VO2(M1) was studied in r²SCAN+U+rVV10 (remark: the magnetic order is undecided), where its maximum on-site magnetic moment equals 0.82 μB, its magnetization equals 0.40 T and its energetic preference for ferromagnetism over the lowest-lying alternative ordering equals 0.0 meV per magnetic atom.
Within r2SCAN meta-GGA, ThMgPb [I4/mmm] is found to have a calculated density of 9.18 g/cc, an energy above the lowest-energy combination of other phases of -52 meV atom⁻¹, an E_coh of 3.87 eV atom⁻¹ and a N(EF) of 0.35 per eV per atom.
YBiTe3 [R3m] was studied in G0W0 from r²SCAN (with r²SCAN's spin-orbit coupling added), where its calculated spin-orbit-corrected G0W0 minimum direct gap equals 0.38 eV and its smallest vertical gap minus band gap by single-shot GW including spin-orbit effects equals 0.00 eV.
Within r2SCAN meta-GGA, LaPtSn2 [Immm] is found to have a heat of formation of -0.9 eV atom⁻¹.
Within HSE06 hybrid DFT, a neutral missing O atom in HgMoO4 [I41/a] (under oxygen-rich conditions) is found to have a formation energy of 2.9 eV.
Within rev-vdW-DF2, Ga2Sb2Te5 [P-3m1] is found to have a calculated density of 6.34 g/cc, an energy above the lowest-energy combination of other phases of 77 meV atom⁻¹ and a N(EF) of 0.39 per eV per atom.
η-Ti3Cu3O (111) was studied in RPBE, where its adsorption energy of atomic hydrogen at the GGA-RPBE level equals -0.85 eV, its CH3 adsorption energy (RPBE) equals -0.08 eV and its RPBE-calculated ΔE_ads(H) − ΔE_ads(CH3) equals -0.78 eV.
Within r²SCAN+rVV10, without spin-orbit coupling, averaged at 300 K, over all directions, AgHg2AlS4 [I-42m] is found to have an avg. mh* of 1.65 m_e.
Within r2SCAN meta-GGA, MnCoGe [P63mc] is found to have a calculated density of 8.03 g/cc, an energy above the lowest-energy combination of other phases of 67 meV atom⁻¹, an E_coh of 4.11 eV atom⁻¹ and a N(EF) of 0.34 per eV per atom.
Within r2SCAN meta-GGA, AgCuInGaTe4 [I-4] is found to have a K0 of 48 GPa.
Sr3PrMg8(PO4)8 [P1] was studied in DFT (PBEsol), where its calculated density equals 3.17 g/cc and its energy above the lowest-energy combination of other phases equals 64 meV atom⁻¹.
Within r2SCAN meta-GGA, Ca48Ge7MoO64 [Fm-3m] (remark: the magnetic order is undecided) is found to have a net magnetization of 0.0 μ_B/atom.